Calculated properties

When Fe2AsI (P-6m2) is calculated with GGA-PBEsol, the net spin moment is 1.07 μB per atom.
We ran GGA-PBEsol on the (111) fluorite-type NiSi2 surface (9.3 Å film) and found that its density of states within about 0.2 eV of the Fermi energy is 0.334 states/eV per atom.